Pb<sub>2</sub>SeO<sub>4</sub>F<sub>2</sub>(110) (C2/c), film thickness 8.7 Å; GGA-PBEsol; CBM depth below vacuum 2.71 eV
1T-HfSe2 (P-3m1), sheet, 2 layers; r2SCAN+D3(BJ); CBM depth below vacuum 4.97 eV
TaOI<sub>2</sub> (C2/m), sheet, number of layers: 1; LDA; CBM depth below vacuum 4.36 eV
UO2F2 (R-3m), sheet, 2 layers; rVV10+SOC; CBM depth below vacuum 7.17 eV